Simulation summary

1. orthorhombic LaCrO3, FM: PBE+U calculated band gap 1.93 eV; vs experiment: LaCrO3 (Pnma): band gap = 3.21 eV (powder)
2. trigonal InVCSn (space group P3m1, #156): PBE average volume per atom 20.2 Å^3/atom
3. Ti3Ta3Al2C4 (space group P-3m1): PBEsol calculated density 8.550 g/cm^3, ⟨dNN⟩ 2.247 Å, lattice constant a 3.080 Å, c lattice constant 18.64 Å, mean radius of the first coordination shell around the tantalum site 2.180 Å
4. tetragonal HfO2 (space group I4_1/amd, #141), lattice fixed to that of TiO2: PBEsol low-frequency dielectric constant 15.1; vs experiment: unstrained HfO2 (phase not stated): static permittivity = 25 (bulk value)
5. tetragonal HfTa2C3 (space group I4/mmm, #139), uniaxially strained by +1.6% along [100]: MACE-MPA-0 (machine-learned potential) average volume per atom 11.7 Å^3/atom
6. GeBi2Te4, two-dimensional structure: WC (remark: doubtful) ionisation energy 5.20 eV
7. orthorhombic Mg6SeTe5 (space group Cmmm, #65): PET-MAD-S 1.6 (machine-learned potential) formation energy per atom -1.06 eV/atom
8. rocksalt LiBr (space group Fm-3m, #225), [001], [110] shear strain component = +3.6%: GW (G0W0 from PBE) calculated band gap 7.01 eV; vs experiment: unstrained LiBr (NaCl structure, Fm-3m): band gap = 7.95 eV
9. monoclinic InAg7O4 (space group P2/m, #10): PBEsol (remark: doubtful: the gap is so narrow that the bands may be inverted) average electron effective mass 0.79 m₀
10. Pb2TaTiO6 (space group Fm-3m): revTPSS calculated band gap 0.00 eV
11. Hg3Cd4SeTe6 (space group Cm): PET-MAD-S 1.6 (machine-learned potential) (remark: without LO-TO splitting) top zone-centre optical mode 167 cm^-1
12. orthorhombic Hg5S2Se2Te (space group C222, #21): PET-OMat-S (machine-learned potential) G_Hill 14.74 GPa, VRH Young's modulus 39.56 GPa, maximum phonon frequency at Γ (simulation cell) 239.1 cm^-1, total energy with respect to the Imm2 configuration with 29% unlike-atom pairs -0.287 meV atom⁻¹, Hill-averaged Poisson ratio 0.342, vL (polycrystal) 2.881 km/s
13. tetragonal TaMo2 (space group I4/mmm, #139): PBE formation energy per atom -0.17 eV/atom
14. 21R-SiC (space group R3m, #160), +1% (11-20) biaxial strain: LDA orientationally averaged effective hole mass (harmonic average) 0.682 m₀, strain energy 3.506 meV atom⁻¹, average of the two in-plane principal stresses (tension taken as positive) 5.489 GPa; vs experiment: SiC (6H, P63mc): hole mass = 1 m_e (p-type, Hall measurements)
15. In3P2As (space group P3m1): PBEsol second-order elastic constant C44 26.46 GPa, Hill-averaged Poisson ratio 0.292, estimated Vickers hardness (empirical correlation) 4.585 GPa, vL (polycrystal) 4.518 km/s, S-wave velocity of the polycrystalline material 2.449 km/s, Debye characteristic temperature from elastic data 273.5 K
16. CrTi6C4Ge (space group P-6m2): PBEsol (remark: doubtful: the run may have ended in a false, metastable or unconverged electronic or spin state) net magnetization 0.00 μB per atom